Calculated properties

[Boltzmann equation in r2SCAN] beta-Al2TiO5 [Cmcm]: share of the lattice thermal conductivity that is tunnelling between modes at 300 K by the Boltzmann equation in r2SCAN = 6.70 %, mean width of the phonons, as a share of their frequency, at 300 K by the Boltzmann equation in r2SCAN = 2.42 %